First-principles data

Crystal  Symmetry  System  Method  Remark  Result
In2Ga4PSb4As  Pm  -  SevenNet-l3i5 (machine-learned potential)  -  bulk elastic modulus 41 GPa
BiSb3Se4Te2  Pm  ultrathin sheet, 2 layers  DFT-HSE06  -  computed band gap 0.8 eV
MgZn3O4  Cm  neutral Zn vacancy (site 1 of 3), under -2.4% of biaxial strain in the (11-20) plane, 32-atom cell  DFT (LDA)  doubtful: the moment doesn't fit the electron count, so bands are partly filled on this k-mesh  total magnetic moment per cell 1.875 μ_B; max. atomic spin moment ms 0.345 μ_B
MgSnSTe(11-20)  R3m  10.1 Å film  DFT (LDA)  -  surface energy per unit area 0.5 J/m^2
GeSi2N4  P21/m  neutral N vacancy (site 3 of 4), 28-atom cell, from the pure elements  MACE-MPA-0 (machine-learned potential)  -  E_f 4.6 eV
Ti2TaCo9  P4/mmm  -  DFT-PBEsol  -  density of states N(E) averaged over approximately EF ± 0.4 eV 1.244 states/eV per atom
MgBrI  P3m1  -  WC  -  computed band gap 3.1 eV
Sc2InN3(10-10)  P-3m1  8.4 Å film  DFT-HSE06  -  computed band gap 0.8 eV